Computed values

Task: estimate the PBE result for orthorhombic TiSiO₄ (#65).
Answer: mean atomic volume 9.4 Å^3/atom

Task: estimate the MACE-MPA-0 (machine-learned potential) result for rhombohedral Zr₃Hf₄N₇ (#166).
Answer: Voigt–Reuss–Hill shear modulus 128.4 GPa, Young's modulus E in the Hill approximation 331.6 GPa, elastic stiffness coefficient c11 430.5 GPa, elastic stiffness coefficient c12 172.7 GPa, elastic stiffness coefficient c13 193.7 GPa and elastic stiffness coefficient c33 396.7 GPa

Task: estimate the PBEsol result for monoclinic InCuSi₂O₆ (#15).
Answer: formation energy -2.08 eV per atom

Q: What does PBEsol give for rock-salt KCl (Fm-3m)?
A: The ⟨ε_∞⟩ is 2.385, the long-wavelength index of refraction (isotropic average) is 1.544 and the signed birefringence (n_ε − n_ω) is 0.000.
Measurements on it find an electronic permittivity of 2.19 and a refractive index of 1.49 (at 1064 nm).